| compound | symmetry | functional | result |
|---|---|---|---|
| hexagonal Ti5Ge3 | #193 | BEEF-vdW | spin magnetic moment of Ti 0.00 Bohr magnetons |
| CsCl-type TiCo | - | optB86b-vdW | spin magnetic moment of Ti 0.01 Bohr magnetons; spin magnetic moment of Co 0.85 Bohr magnetons |